{"compound": "hexafluoroacetylacetone (enol) adsorbed on amorphous HfO2 with 6.7 OH per nm²", "system": "coverage 0.84 × 10¹⁴ cm⁻², molecular state", "method": "r2SCAN+rVV10", "remark": "one small patch, and a learned potential made the glass; at best metastable, as a reacted form is lower in r2SCAN+rVV10; a bond of the surface opens", "shortest bond from adsorbate F to surface Hf [Å]": 2.46, "shortest bond from adsorbate O to surface Hf [Å]": 2.17, "shortest bond from adsorbate C to surface O [Å]": 1.39, "largest change in C-C bond length on adsorption [Å]": 0.131, "largest change in C-O bond length on adsorption [Å]": 0.124, "largest change in C-F bond length on adsorption [Å]": 0.057}